Crystal, System, Functional, Remark, Result
gaseous RuMeF3, name: trifluoro(methyl)ruthenium, r2SCAN-D4//ωB97X-D3(BJ), "not checked against measurements; a ground state's spin is unsure; this method's vertical and adiabatic electronic energies are in an impossible order, so at least one is poor", ionisation energy (vertical) 9.65 eV
gaseous AsH2(hmds), name: (bis(trimethylsilyl)amino)arsine, ωB97M-V//ωB97X-D3(BJ), not checked against measurements, "ionisation energy (vertical) 8.62 eV; adiabatic IE 7.79 eV; EA_ad (anion is a loosely bound fragment complex) 0.11 eV; VDE (fragmented anion, loosely held together) 2.20 eV"
gaseous V(SMe)4, name: tetrakis(methanethiolato)vanadium, ωB97M-V//ωB97X-D3(BJ), not checked against measurements; the double hybrid and the other functionals disagree, ionisation energy (vertical) 8.03 eV; adiabatic IE 7.60 eV
gaseous Sn(NCO)4, name: tetrakis(isocyanato)tin, r2SCAN-D4//ωB97X-D3(BJ), "not checked against measurements; this method's vertical and adiabatic electronic energies are in an impossible order, so at least one is poor", ionisation energy (vertical) 10.39 eV; adiabatic IE 10.50 eV
gaseous CoCp(thf), name: (cyclopentadienyl)(tetrahydrofuran)cobalt, B2GP-PLYP-D3(BJ)//ωB97X-D3(BJ), not checked against measurements, ionisation energy (vertical) 5.93 eV; adiabatic IE 5.83 eV
gaseous Mn(EtCp)(OH), name: (ethylcyclopentadienyl)(hydroxo)manganese, B2GP-PLYP-D3(BJ)//ωB97X-D3(BJ), not checked against measurements, ionisation energy (vertical) 7.90 eV; electron affinity E(optimized neutral) − E(optimized anion) 0.22 eV; vertical electron detachment energy of the anion 0.48 eV
gaseous WF2Cl4, name: tetrachlorodifluorotungsten, CCSD(T)//ωB97X-D3(BJ), not checked against measurements, ionisation energy (vertical) 11.34 eV; adiabatic IE 10.49 eV; vertical electron affinity EA_v 4.00 eV; electron affinity E(optimized neutral) − E(optimized anion) 4.26 eV; vertical electron detachment energy of the anion 4.41 eV
gaseous CoCp(chd), "name: (1,3-cyclohexadiene)(cyclopentadienyl)cobalt", ωB97M-V//ωB97X-D3(BJ), not checked against measurements; the double hybrid and the other functionals disagree, ionisation energy (vertical) 6.67 eV; adiabatic IE 6.23 eV
gaseous CrO2(OiPr)2, name: diisopropoxodioxochromium, PBE0-D3(BJ)//ωB97X-D3(BJ), not checked against measurements; the double hybrid and the other functionals disagree, ionisation energy (vertical) 9.86 eV; vertical electron affinity EA_v 1.78 eV; electron affinity E(optimized neutral) − E(optimized anion) 2.62 eV; vertical electron detachment energy of the anion 3.41 eV
gaseous SeH(NEt2), name: (diethylamido)hydridoselenium, B2GP-PLYP-D3(BJ)//ωB97X-D3(BJ), not checked against measurements, "ionisation energy (vertical) 8.78 eV; EA_ad (anion is a loosely bound fragment complex) 0.46 eV; VDE (fragmented anion, loosely held together) 2.47 eV"
gaseous SiPhCl2, name: dichloro(phenyl)silicon, CCSD(T)//ωB97X-D3(BJ), not checked against measurements, ionisation energy (vertical) 7.94 eV; adiabatic IE 6.81 eV; vertical electron affinity EA_v 1.55 eV; electron affinity E(optimized neutral) − E(optimized anion) 2.40 eV; vertical electron detachment energy of the anion 3.25 eV
gaseous IrCp(CO)(thf), name: carbonyl(cyclopentadienyl)(tetrahydrofuran)iridium, ωB97M-V//ωB97X-D3(BJ), not checked against measurements, "ionisation energy (vertical) 6.11 eV; adiabatic IE 5.82 eV; EA_ad (anion is a loosely bound fragment complex) 0.78 eV; VDE (fragmented anion, loosely held together) 2.03 eV"